r2SCAN meta-GGA predicts that Ba2AuScO6 (R-3m) has a mean Bader basin volume (Ba) of 22.8 Å³, a mean Bader basin volume (Au) of 11.5 Å³, a mean Bader basin volume (Sc) of 8.1 Å³ and a mean Bader basin volume (O) of 13.2 Å³.
r²SCAN+rVV10 predicts that orthorhombic CaKBr3 (Pnma) has a mean Bader basin volume (K) of 21.9 Å³, a mean Bader basin volume (Ca) of 13.6 Å³ and a mean Bader basin volume (Br) of 42.2 Å³.
r²SCAN+U predicts that monoclinic Na2CrSiO7C (P2_1/m) has a mean Bader basin volume (Na) of 8.4 Å³, a mean Bader basin volume (Cr) of 7.0 Å³, a mean Bader basin volume (Si) of 2.8 Å³, a mean Bader basin volume (C) of 3.4 Å³ and a mean Bader basin volume (O) of 16.0 Å³.
r²SCAN+rVV10 gives beta′-As2Te3 a mean Bader basin volume (As) of 20.7 Å³ and a mean Bader basin volume (Te) of 33.9 Å³.
r²SCAN+U predicts that orthorhombic Ce3O4Br (Cmcm) has a mean Bader basin volume (Ce) of 19.5 Å³, a mean Bader basin volume (O) of 16.2 Å³ and a mean Bader basin volume (Br) of 37.8 Å³.
r2SCAN meta-GGA gives SrCdSi (P63/mmc) a mean Bader basin volume (Sr) of 20.3 Å³, a mean Bader basin volume (Cd) of 26.6 Å³ and a mean Bader basin volume (Si) of 32.7 Å³.
r2SCAN meta-GGA predicts that orthorhombic Pd2Se3 (Pbcn) has a mean Bader basin volume (Pd) of 16.6 Å³ and a mean Bader basin volume (Se) of 21.8 Å³.
r2SCAN meta-GGA predicts that tetragonal SnIr5Mn2B2 (P4/mbm) has a mean Bader basin volume (Mn) of 10.7 Å³, a mean Bader basin volume (Ir) of 17.7 Å³, a mean Bader basin volume (Sn) of 13.5 Å³ and a mean Bader basin volume (B) of 6.1 Å³.
r²SCAN+rVV10 predicts that tetragonal SnLiRbSb2 (I-4m2) has a mean Bader basin volume (Rb) of 29.4 Å³, a mean Bader basin volume (Li) of 3.9 Å³, a mean Bader basin volume (Sn) of 30.6 Å³ and a mean Bader basin volume (Sb) of 46.5 Å³.
r2SCAN meta-GGA predicts that rhombohedral CdCs6F8 (R-3) has a mean Bader basin volume (Cs) of 34.1 Å³, a mean Bader basin volume (Cd) of 14.3 Å³ and a mean Bader basin volume (F) of 17.1 Å³.
r²SCAN+rVV10 predicts that monoclinic C9H14Cl6N2O4 (P2_1) has a mean Bader basin volume (C) of 6.8 Å³, a mean Bader basin volume (H) of 4.9 Å³, a mean Bader basin volume (O) of 16.8 Å³, a mean Bader basin volume (N) of 10.4 Å³ and a mean Bader basin volume (Cl) of 29.6 Å³.
r2SCAN meta-GGA gives monoclinic SnPd8Mg2 (C2/m) a mean Bader basin volume (Mg) of 5.5 Å³, a mean Bader basin volume (Pd) of 18.1 Å³ and a mean Bader basin volume (Sn) of 15.5 Å³.
r2SCAN meta-GGA predicts that orthorhombic GaPtHo (Pnma) has a mean Bader basin volume (Ho) of 15.5 Å³, a mean Bader basin volume (Pt) of 26.1 Å³ and a mean Bader basin volume (Ga) of 15.6 Å³.
r²SCAN+rVV10 predicts that orthorhombic TiTe3 (Cmcm) has a mean Bader basin volume (Ti) of 11.2 Å³ and a mean Bader basin volume (Te) of 33.1 Å³.
r2SCAN meta-GGA predicts that ScCuAs2 (P4/nmm) has a mean Bader basin volume (Sc) of 11.0 Å³, a mean Bader basin volume (Cu) of 12.6 Å³ and a mean Bader basin volume (As) of 21.9 Å³.
r2SCAN meta-GGA gives monoclinic Sn2Pd3La2 (C2/m) a mean Bader basin volume (La) of 23.0 Å³, a mean Bader basin volume (Pd) of 22.2 Å³ and a mean Bader basin volume (Sn) of 24.9 Å³.
r2SCAN meta-GGA gives rhombohedral LuLaO3 (R-3c) a mean Bader basin volume (La) of 19.4 Å³, a mean Bader basin volume (Lu) of 11.4 Å³ and a mean Bader basin volume (O) of 14.3 Å³.
r2SCAN meta-GGA gives Li3LaBi2S6 (C2/m) a mean Bader basin volume (Li) of 4.1 Å³, a mean Bader basin volume (La) of 20.8 Å³, a mean Bader basin volume (Bi) of 21.4 Å³ and a mean Bader basin volume (S) of 31.8 Å³.
r²SCAN+rVV10 gives ErPuI6 (R-3) a mean Bader basin volume (Er) of 16.4 Å³, a mean Bader basin volume (Pu) of 22.9 Å³ and a mean Bader basin volume (I) of 48.5 Å³.
r²SCAN+rVV10 predicts that orthorhombic Zn2Y5Te2 (Cmcm) has a mean Bader basin volume (Y) of 19.8 Å³, a mean Bader basin volume (Zn) of 27.8 Å³ and a mean Bader basin volume (Te) of 39.0 Å³.
r2SCAN meta-GGA gives orthorhombic Au2ScLa3 (Ibam) a mean Bader basin volume (La) of 28.3 Å³, a mean Bader basin volume (Sc) of 12.8 Å³ and a mean Bader basin volume (Au) of 40.4 Å³.
r2SCAN meta-GGA predicts that trigonal Al3Ga7Ag (P3m1) has a mean Bader basin volume (Ag) of 21.2 Å³, a mean Bader basin volume (Ga) of 19.8 Å³ and a mean Bader basin volume (Al) of 12.4 Å³.
r2SCAN meta-GGA gives double perovskite TaLa2LiO6 a mean Bader basin volume (Li) of 3.1 Å³, a mean Bader basin volume (La) of 17.9 Å³, a mean Bader basin volume (Ta) of 8.7 Å³ and a mean Bader basin volume (O) of 13.6 Å³.
r2SCAN meta-GGA predicts that Mg14CuGa (P-6m2) has a mean Bader basin volume (Mg) of 11.7 Å³, a mean Bader basin volume (Cu) of 46.3 Å³ and a mean Bader basin volume (Ga) of 45.9 Å³.